Q: What does HSE give for the (001) surface of indium vanadium oxide In2VO5 in Cmcm (15.4 Å thick) (remark: doubtful: it includes the strain energy of another functional's geometry)?
A: The surface energy is 0.63 J m⁻².

Task: estimate the r²SCAN+D3(BJ)-ATM result for the Sr2Cu2ZnO2S2 (100) surface in I4/mmm (6.0 Å thick).
Answer: surface energy 1.05 J m⁻²

Task: estimate the r²SCAN result for the (11-20) surface of magnesium scandium selenide MgSc2Se in R-3m (7.2 Å thick).
Answer: surface energy 0.98 J m⁻²

Task: estimate the LDA result for the half-Heusler ZrPdGe (110) surface (8.6 Å thick) (remark: doubtful: it includes the strain energy of another functional's geometry).
Answer: surface energy 2.17 J m⁻²

Task: estimate the r²SCAN result for the (101) surface of Ru2ZnAl3 in P4/mmm (11.7 Å film).
Answer: surface energy 2.43 J m⁻²

Q: What does optB88-vdW give for the (010) surface of BaO3 in Aea2 (10.7 Å film)?
A: The surface energy is 0.55 J m⁻².

Task: estimate the SevenNet-0 (machine-learned potential) result for the intermetallic V5Ru2Fe (100) surface in I4/mmm (4.1 Å thick).
Answer: surface energy 2.10 J m⁻²

Task: estimate the r²SCAN result for the AgF2H (11-20) surface in R-3m (3.7 Å thick).
Answer: surface energy 0.23 J m⁻²

Task: estimate the EAM (force field) result for the (110) surface of Au3Ag2 in I4/mmm (8.1 Å film).
Answer: surface energy 1.03 J m⁻²

Task: estimate the GGA-PBEsol result for the intermetallic HfCrFeAl (110) surface in F-43m (6.5 Å thick).
Answer: surface energy 2.48 J m⁻²

Q: What does r²SCAN give for the (100) surface of zinc cadmium telluride Zn2CdTe3 in Cmc2_1 (13.1 Å thick)?
A: The surface energy is 0.26 J m⁻².

Task: estimate the HSEsol result for the intermetallic Ca2Zn3In (010) surface in Cm (4.5 Å thick) (remark: doubtful: it includes the strain energy of another functional's geometry).
Answer: surface energy 0.93 J m⁻²

Task: estimate the r²SCAN result for the intermetallic CoPt2Ni3 (10-10) surface in P-3m1 (9.1 Å thick).
Answer: surface energy 1.94 J m⁻²

Task: estimate the r²SCAN result for the (100) surface of palladium bismuth arsenide Pd4BiAs3 in Imm2 (9.7 Å thick).
Answer: surface energy 0.69 J m⁻²

Q: What does WC give for the (10-10) surface of MgSc2Pd3 in P-3m1 (4.0 Å film) (remark: doubtful: it includes the strain energy of another functional's geometry)?
A: The surface energy is 1.59 J m⁻².

Task: estimate the HISS result for the (001) surface of ScGaO3 in C2/c (7.9 Å film) (remark: doubtful: it includes the strain energy of another functional's geometry).
Answer: surface energy 1.49 J m⁻²